DFT results

Task: estimate the PBEsol result for Y4SnAsS2 in P2/m (on the lattice of Y4SnSbS2).
Answer: mean density of states in a window of roughly ±0.2 eV centred on EF 0.366 states/eV per atom, G_Hill 41.12 GPa, Young's modulus (Voigt–Reuss–Hill average) 101.9 GPa, Poisson's ratio (Voigt–Reuss–Hill average) 0.239, longitudinal sound velocity vl (polycrystalline) 4.796 km/s and aggregate shear-wave velocity VS 2.808 km/s

Task: estimate the PBEsol result for Zr2W2N3 in C2/m (+0.8% uniaxial strain along [100]).
Answer: mean density of states in a window of roughly ±0.2 eV centred on EF 0.252 states/eV per atom, strain energy 0.742 meV/atom and tension-positive uniaxial stress 2.384 GPa